Task: estimate the HSE06+D3(BJ) result for a sheet of UO2F2 [R-3m] (3 layers).
Answer: calculated smallest direct gap 5.020 eV and hole mass (harmonic mean over directions) 5.216 m_e

Q: What does HSE06 give for a (11-20)-oriented surface of KBrF6 [R-3m, #166] (film thickness 7.7 Å)?
A: The calculated smallest direct gap is 5.435 eV.

Q: What does HSEsol give for the (100) surface of In2Al3P5 [C2] (4.4 Å film)?
A: The calculated smallest direct gap is 1.384 eV.

Task: estimate the HISS result for LaAgF4 [P4/mmm].
Answer: calculated smallest direct gap 5.853 eV

Q: What does sX-LDA give for the (001) surface of RbAuBr4 [P21/c] (8.7 Å film)?
A: The calculated smallest direct gap is 2.036 eV.

Q: What does HSE06 give for a (100)-oriented surface of Ba2SrS3 [Immm, #71] (film thickness 11.0 Å)?
A: The calculated smallest direct gap is 2.697 eV.

Task: estimate the HSE06 result for a (11-20)-oriented surface of KLiS [P63/mmc, #194] (film thickness 10.4 Å).
Answer: calculated smallest direct gap 3.288 eV

Task: estimate the PBEsol result for a (11-20)-oriented surface of YAlCO [R-3m, #166] (film thickness 5.2 Å).
Answer: calculated smallest direct gap 0.372 eV